At the HISS level, N replacing O near the amorphous SiO2/amorphous InGaZnO4 interface (structural model 2) (3.5 Å into the amorphous InGaZnO4 from interface 1) (remark: one site in one model; a metastable level in HSE06; the defect moves or rebonds away from this site; an unsure charge correction; the same calculation in HSE06 missed its lab check) shows an ε(+7/+6) − E_VBM, a-InGaZnO4 of 2.22 eV.